Calculated properties

Task: estimate the r²SCAN on HSE06 geometries result for an Ir_i center in monoclinic hafnia (charge 0, spin 1/2, about C1 symmetry, nucleus: Ir with 4 O at 2.07 to 2.47 Å and 4 Hf at 2.51 to 2.83 Å, part of the defect and with the most spin) (remark: this charge is never the stable one).
Answer: spin-up minus spin-down electron count in the atom's Voronoi cell 0.547 electrons

Task: estimate the r²SCAN on HSE06 geometries result for a substitutional vanadium impurity at the Si site complexed with a C self-interstitial in 4H-silicon carbide (4H polytype, charge 0, spin 1/2, on the quasi-cubic site of Si, about Cs symmetry, nucleus: Si with 4 C at 1.86 to 1.90 Å, 2.96 Å from the atom with the most spin, mean of 2 alike).
Answer: spin-up minus spin-down electron count in the atom's Voronoi cell 0.011 electrons

Task: estimate the PBEsol on HSE06 geometries result for the La_Hf–La_Zr complex in HZO [#7] (polar orthorhombic phase, Hf and Zr in alternate (001) planes, charge -1, spin 1/2, about C1 symmetry, nucleus: Hf with 7 O at 1.99 to 2.23 Å, 2.21 Å from the atom with the most spin) (remark: this charge is never the stable one; the defect's images may have set the spin's place).
Answer: spin-up minus spin-down electron count in the atom's Voronoi cell -0.010 electrons

Task: estimate the PBEsol on HSE06 geometries result for a Ni_Al center in sapphire (aluminum oxide) (charge 0, spin 1/2, about C1 symmetry, nucleus: Ni with 6 O at 1.87 to 2.01 Å, part of the defect and with the most spin).
Answer: spin-up minus spin-down electron count in the atom's Voronoi cell 0.728 electrons

Task: estimate the DFT-HSE06 result for the As_Ga–Be_Ga complex in gallium arsenide (charge 0, spin 1/2, about Cs symmetry, nucleus: Ga with 4 As at 2.45 to 2.46 Å, 10.14 Å from the atom with the most spin).
Answer: spin-up minus spin-down electron count in the atom's Voronoi cell 0.010 electrons, l = 0 projected spin population in the atom's PAW sphere 0.004 electrons and p-projected spin magnetization within the atom's PAW sphere 0.005 electrons

Q: What does PBEsol on HSE06 geometries give for F on O's site next to Ge on La's site in hexagonal La2O3 [P-3m1] (charge +1, spin 1/2, on the O site with 6 La at a mean 2.73 Å, about Cs symmetry, nucleus: La with 7 O at 2.34 to 2.70 Å, 3.48 Å from the atom with the most spin) (remark: this charge is never the stable one)?
A: The spin-up minus spin-down electron count in the atom's Voronoi cell is 0.007 electrons.